Calculated properties

the gas-phase protolysis MoF6 + (CH3)2NNH2 → Mo(CH3N(CH3)NH)F5 + HF
functional: PBE0-D3(BJ)//ωB97X-D3(BJ)
remark: the same calculation in ωB97M-V missed its lab check on activation energies
enthalpic barrier at 298 K from infinitely separated reactants along the singlet reaction path: 24.6 kJ/mol

gas-phase reaction WCl₆ + HI → WCl₅I + HCl
functional: PBE0-D3(BJ)//ωB97X-D3(BJ)
remark: the same calculation in ωB97M-V missed its lab check on activation energies
enthalpic barrier at 298 K from infinitely separated reactants along the singlet reaction path: 115.5 kJ/mol